Simulation summary

When Li2SrHg (space group Fm-3m, #225) is calculated with DFT-r2SCAN, the width of the hyperbolic range of photon energy is 0.00 eV, the chroma C* is 20, the lightness L* is 75, the redness a* is 4, the yellowness b* is 20 and the least plasma energy over polarisations is 4.31 eV.

When WBeB (space group I41md) is calculated with DFT-r2SCAN, the density is 12.20 g/cm³, the cohesive energy is 6.24 eV/atom and the states at Fermi level is 0.314 per eV per atom.

When Cs2PaF7 (space group C2/c, #15) is calculated with at 0 K, the Pockels tensor, the largest clamped Pockels coefficient r is 0.00 pm/V, the clamped n³r over the permittivity along the field in the best direction is 0.00 pm/V and the largest clamped n³r is 0.00 pm/V.

When ZnNi(CN)4 (space group P4_2/mmc, #131) is calculated with DFT-r2SCAN, the volume is 35.6 Å³/atom.

We ran r2SCAN+rVV10 on Na2ThSb2 (space group P-3m1, #164) and found that its volume is 31.3 Å³/atom.

We ran r2SCAN+rVV10 on Li6GeSi (space group P21/m) and found that its highest plasma frequency is 4.35 eV and its ratio of the highest to the middle plasma frequency is 2.5.

When InSeBr (space group Pmmn, #59) is calculated with HSE06+D3, the volume is 26.7 Å³/atom.

When ThRuP (space group Pnma) is calculated with DFT-r2SCAN, the share of sunlight that a flat surface absorbs is 49 %, the plasmonic quality −ε1/ε2 at 633 nm is 0.00, the reflectance at 633 nm is 48 %, the transmittance of daylight through a film 10 nm thick is 22 % and the contrast of the reflectance between polarisations at 633 nm is 1 points.